Computed values

compound & system & theory & remark & Ru 3d5/2 BE shift from the substrate signal [eV] & initial-state part of BE(Ru 3d5/2) − BE(substrate Ru 3d5/2) [eV] & core-hole screening contribution to the Ru 3d5/2 BE shift relative to the substrate signal [eV] \\
\hline
pristine RuAl (110) facet & surface Ru atom (bonded to H, 6 Al and 4 Ru, and to 2 Si of the adsorbate; 0.2 Å above the adsorbate-free surface's top heavy atom) beside reacted trisilylamine (split into H4NSi3 (on Al and Ru) and 5 × H (on Ru)), θ = 1.00 nm⁻² & r2SCAN ΔSCF on r2SCAN+rVV10 geometries & its lab check passed, but had no case like this; other products may be lower & 0.55 & 0.44 & 0.11 \\